First-principles data

## ZnTi6Te2 (space group P-62m), neutral Zn antisite on the Ti site (11-fold site), 27-atom supercell
DFT-r2SCAN results
mean radial displacement of the defect's first coordination shell (positive outward): 0.005 Å
maximum displacement of a host atom from its unrelaxed position: 0.207 Å

## AlCu2Hf (space group P6_3/mmc), Ge incorporated on the Al sublattice, on 1 of 8 sublattice sites
r²SCAN+SOC results
density of electronic states g(E) within roughly 0.4 eV on either side of the Fermi level: 0.325 states/eV per atom

## Mg2SeI2 (space group P-3m1)
rVV10 results
atomic volume: 29 Å^3/atom

## WC-type TaN
DFT-PBEsol results
density of electronic states g(E) within roughly 0.4 eV on either side of the Fermi level: 0.062 states/eV per atom

## (010)-oriented Zr5ScN6 surface (space group C2/m), t_film = 9.6 Å
HISS results
calculated E_gap: 0.0 eV

## YLaSbTe (space group R3m), Pb incorporated on the Sb sublattice, on 1 of 7 sublattice sites
DFT (LDA) results
density of electronic states g(E) within roughly 0.4 eV on either side of the Fermi level: 0.397 states/eV per atom

## Ti4InSnC2 (space group P-6m2), neutral Ti vacancy (site 1 of 2), 32-atom cell
DFT-PBEsol results
density of electronic states g(E) within roughly 0.4 eV on either side of the Fermi level: 0.405 states/eV per atom

## Mg3HfAu4 (space group P4/mmm), Li substituting for Mg (site 1 of 2), 1 in 12
mBEEF results
remark: doubtful: it includes the strain energy of another functional's geometry
substitutional energy: 0.2 eV

## ZnLaCa (space group I4mm), neutral Ca vacancy defect, 27-atom supercell
DFT-HSE06 results
density of electronic states g(E) within roughly 0.4 eV on either side of the Fermi level: 0.894 states/eV per atom

## Ir2Ca3Si4 (space group C2/m), Ta incorporated on the Ca sublattice (8-fold site), on 1 of 9 sublattice sites
PET-OMAD-S (machine-learned potential) results
substitutional energy: 1.7 eV

## CuPd2Pt3 (space group P-3m1)
MACE-MPA-0 (machine-learned potential) results
incompressibility: 202 GPa

## Ag2AuGeSe4 (space group I-4)
DFT-r2SCAN results
cell parameter a: 5.910 Å
cell length c: 11.69 Å